First-principles data

At the HSE06 hybrid DFT level, ZnNaAs (space group No. 129) shows a computed energy band gap of 1.15 eV. According to r2SCAN+rVV10, against HSE06's band edges, a missing O atom in ruthenium tetroxide (space group No. 218) has a depth of the donor charge transition level from the CBM of 0.87 eV and an ionization energy of the deepest defect level, measured from the nearer band edge of 0.87 eV. At the HSE06 hybrid DFT level, Cu₂GeTeS₂ (space group No. 8) shows a ρ of 5.11 g/cc. At the r2SCAN meta-GGA level, Zr₄PbN₃ (space group No. 194) shows a mean atomic volume of 14.9 Å³/atom. At the DFT (PBEsol) level, Nb3Cu2 (space group I4/mmm) shows a net spin moment of 0.00 μB per atom. At the r2SCAN+rVV10 level, the TiHf₂O₆(110) surface (space group No. 136) shows a valence band maximum below the vacuum level of 7.78 eV. At the r2SCAN meta-GGA level, AlZr₂N MAX phase shows a mean atomic volume of 16.4 Å³/atom. According to G0W0 from r2SCAN, Bi₂Sr₂Te₅ (space group No. 164) has a computed G₀W₀ quasiparticle band gap of 1.09 eV. According to r2SCAN meta-GGA, Sn₂Sr₃O₇ (space group No. 63) has a ρ of 5.97 g/cc, an E_hull (compound itself excluded from the hull) of 1 meV per atom and a cohesive energy Ec of 5.22 eV per atom. According to r2SCAN+rVV10, Pt₃Te₂ (space group No. 155) has a B0 of 126 GPa. According to r2SCAN meta-GGA, WInO₄ (space group No. 13) has a B0 of 144 GPa. According to HSE06, as a correction to r2SCAN+rVV10, the AlCa₃Na₃Sb₄(101̄0) surface (space group No. 186) (atoms: as cut, against: water) has an E_vac − E_VBM (HSE06) of 2.30 eV and a HSE06 electron affinity of 1.45 eV.